| Crystal | System | Method | Remark | Transition level above valence band of amorphous InGa3Zn2O8 (+5/+4) [eV] | Transition level above valence band of amorphous InGa3Zn2O8 (+4/0) [eV] |
|---|---|---|---|---|---|
| an O vacancy with added NH near the interface of amorphous HfO2 on amorphous InGa3Zn2O8 | 0.2 Å into the amorphous HfO2 from interface 1 | TASK | one site in one model; the glass itself may hold the carrier; the passivant doesn't stay bonded at the defect; includes a wider rearrangement of the stack; the same calculation in HSE06 missed its lab check | 0.94 | 1.95 |